First-principles data

PBEsol ΔSCF on r²SCAN+rVV10 geometries predicts that a surface N atom (bonded to 2 H and 2 Si; donating an H bond to O; 1.0 Å below the adsorbate-free surface's top heavy atom) beside reacted hexafluoroacetylacetone (enol) (split into C5HF6O2 (with no bond to the surface) and H (on N)) on amorphous Si3N4 with 4.3 NH2 and 4.3 NH per nm² (coverage 0.86 per nm²) (remark: its lab check passed, but had no case like this; one small patch, and a learned potential made the glass; the surface is metastable, as it has a lower form; other products may be lower) has a core-level N 1s binding energy (from the vacuum level of the adsorbate-free surface, calibrated to one measured line) of 403.25 eV and a core-level N 1s binding-energy shift (relative to the substrate's own line) of 2.08 eV.